Calculated properties

The initial uptake of methoxo(methyl)bis(methylcyclopentadienyl)hafnium after the inhibitor acetylacetone (enol) (100 Pa; a layer with a one-molecule gap in each cell wherever it stays) on clean Cu(111) surface versus an a-HfO₂ surface with 6.7 OH groups per nm² (precursor pressure of 10 Pa) was studied in transition-state theory on r2SCAN+rVV10 (no better than guessing on published processes) (remark: this method missed its lab check on sticking probabilities; first steps on ideal surfaces, not a film's selectivity; one patch of a glass that a learned potential made; the limits are for a further step that takes 1 s or no time; this approach missed its lab check on selectivity; uptake on Cu(111) is rough; uptake on HfO2 is rough), where its lower limit of log10 of the uptake rate on Cu(111) over that on HfO2 (150 °C) equals 9.9, its lower limit of log10 of the uptake rate on Cu(111) over that on HfO2 (250 °C) equals 6.0, its lower limit of log10 of the uptake rate on Cu(111) over that on HfO2 (350 °C) equals 3.3, its upper limit of log10 of the uptake rate on Cu(111) over that on HfO2 (150 °C) equals 12.8, its upper limit of log10 of the uptake rate on Cu(111) over that on HfO2 (250 °C) equals 10.6 and its upper limit of log10 of the uptake rate on Cu(111) over that on HfO2 (350 °C) equals 9.2.